| crystal | case | theory | ⁶⁹Ga nuclear quadrupole coupling eQV_zz/h [MHz] | net spin within the atom's Voronoi cell [electrons] |
|---|---|---|---|---|
| GaN (gallium nitride) | As–vacancy complex (As_N–V_Ga), charge -2, spin 1/2, about Cs symmetry, nucleus: Ga with 4 N at 1.87 to 2.00 Å, 3.93 Å from the atom with the most spin, mean of 2 alike | PBEsol on HSE06 geometries | -24.2 | 0.003 |